DFT results

Formula & Symmetry & Case & Functional & Remark & E_m along [010] [eV] & E_m in the (100) plane [eV] & E_m (3D) [eV] & Solution energy at the highest saddle point, relative to bulk Ti [eV] \\
\hline
RhSi & Pnma & Ti migration by the interstitial mechanism, axes b < a < c & PBEsol on r2SCAN geometries & not checked against measurements & 0.39 & 0.86 & 1.18 & 3.25 \\